The Mn_Ga–Ca_Ga center in wurtzite gallium mononitride (space group P6₃mc, #186) (charge -1, spin 2, about Cs symmetry, nucleus: Ca with 4 N at 2.22 to 2.26 Å, part of the defect, 3.15 Å from the atom with the most spin) was studied in PBEsol on HSE06 geometries (remark: the isotropic part lacks core polarization), where its a_iso for calcium-43 equals -0.24 MHz and its anisotropic ⁴³Ca hyperfine constant b (A∥ = a + 2b) equals -0.15 MHz.